Computed values

Ba3MgAg3 (C2/m) was studied in r2SCAN, where its bulk elastic modulus equals 23 GPa. Ta2MoMn (Pmma) was studied in r2SCAN, where its bulk elastic modulus equals 244 GPa. Cu1 Ga1 Sc1 (C2/m, #12) was studied in r2SCAN, where its bulk elastic modulus equals 104 GPa. V2Se3 (C2/m) was studied in r²SCAN+rVV10, where its bulk elastic modulus equals 39 GPa. Within r2SCAN, Ga1 H1 K1 P1 (P3m1, #156) is found to have a bulk elastic modulus of 40 GPa. Ir3Te8 (R-3) was studied in r²SCAN+rVV10, where its bulk elastic modulus equals 80 GPa. Within r²SCAN+U, Ge1 Mn1 O6 Ti2 (R3, #146) is found to have a bulk elastic modulus of 111 GPa. Br2 Cl5 Mg2 Rb3 (I4/mmm, #139) was studied in r²SCAN+rVV10, where its bulk elastic modulus equals 28 GPa. Within r2SCAN, Sr2PdH4 (Pnma) is found to have a bulk elastic modulus of 49 GPa. Pr1 Pt1 Sn1 (Pnma, #62) was studied in r2SCAN, where its bulk elastic modulus equals 106 GPa. Ag1 Rh1 S4 Sn1 (Imma, #74) was studied in r2SCAN, where its bulk elastic modulus equals 87 GPa. Mo2 Nb2 V1 (R$\bar{3}$m, #166) was studied in r2SCAN, where its bulk elastic modulus equals 214 GPa. O6 Pt1 Sb1 Sr2 (C2/m, #12) was studied in r2SCAN, where its bulk elastic modulus equals 121 GPa. Within r²SCAN+rVV10, In3 Se4 Y1 (R$\bar{3}$m, #166) is found to have a bulk elastic modulus of 45 GPa. Pd2 Sn1 Te1 (P$\bar{6}$m2, #187) was studied in r2SCAN, where its bulk elastic modulus equals 107 GPa. Ba3 Ca1 S6 Sr2 (C2/m, #12) was studied in r²SCAN+rVV10, where its bulk elastic modulus equals 51 GPa.